compound & case & method & remark & reactive adsorption energy from the gas (negative if exothermic) [eV] \\
\hline
GeCl₄ adsorption on Si(100)-2×1 with a single H on each atom of every dimer & coverage 0.85 per nm², reacted: split into GeCl3 (on Si) and Cl (on Si), 1 Ge-Cl bond opened & ωB97M-V//r2SCAN+rVV10 & not checked against measurements; other products may be lower & -0.95 \\